* cubic MgLuScIn (space group F-43m), cell parameters taken from MgLaScIn: r2SCAN+rVV10 theoretical bandgap 0.0 eV
* monoclinic Mg2Cd2STe3 (space group Cm), ε_biax = -3.6% in the (001) plane: DFT (r2SCAN) cell parameter a 14.32 angstrom, b lattice parameter 4.306 angstrom, unit-cell edge length c 8.009 angstrom, D_calc 4.672 g cm⁻³, mean nearest-neighbor separation 2.636 angstrom, shortest S–X distance (X in the first shell) 2.504 angstrom
* monoclinic Nb2VWAl2 (space group C2/m): hybrid DFT (HSE06) theoretical bandgap 0.0 eV
* tetragonal HfNi6Al (space group P4/mmm), cell parameters taken from HfNi6Sn: DFT (PBEsol) phonon-limited basal-plane resistivity at room temperature 21.67 μΩ cm, phonon-limited resistivity along the c axis at room temperature 29.51 μΩ cm, electron-phonon interaction constant lambda 0.126, electronic mean free path ℓ at room temperature 11.88 nm
* La2AgCuSi2 (space group P-6m2): hybrid DFT (HSE06) volume per atom 23 A^3/atom
* tetragonal V8Pd (space group I4/mmm): BLYP near-Fermi-level density of states (DOS, window half-width ≈ 0.2 eV) 1.039 states/eV per atom
* tetragonal NaAu2Cl3 (space group I4/mmm): MS0 (remark: doubtful: it relaxed to a cell whose proportions differ from the given one's by over 8%) effective mass of electrons 0.47 m_0
* trigonal SrMn2F6 (space group P-31m): DFT (r2SCAN) effective mass of electrons 0.54 m_0
* monoclinic K2ThCu2S4 (space group C2/m), under 6 GPa pressure: HISS volume per atom 21 A^3/atom
* Mg2Hg4Se3S3 (space group P1): DFT (r2SCAN) E_f -0.7 eV atom⁻¹
* tetragonal Sr2IrH5 (space group I4mm): SOGGA effective mass of electrons 0.58 m_0
* SbAl2B2As5 (space group R3m): DFT (r2SCAN) near-Fermi-level density of states (DOS, window half-width ≈ 0.2 eV) 0.381 states/eV per atom
* tetragonal Ir5Al4Ge (space group P4/mmm), uniaxially strained by -2% along [110]: HISS volume per atom 13 A^3/atom
* orthorhombic Al3GaN2AsSb (space group Pmm2): PET-MAD-S 1.6 (machine-learned potential) (remark: doubtful: the cell and its end members may not have kept one structure) formation energy referenced to the Pmm2 phases of Al4N2AsSb and Ga4N2AsSb -78.32 meV atom⁻¹
* orthorhombic La2ScSi2 (space group Immm): DFT (r2SCAN) electron-phonon interaction constant lambda 0.382, electronic mean free path ℓ at room temperature 3.902 nm
* TiIrRhIn (space group I-4m2), -1% biaxial strain in the (001) plane: DFT (r2SCAN) (remark: without LO-TO splitting) top zone-centre optical mode 250 cm-1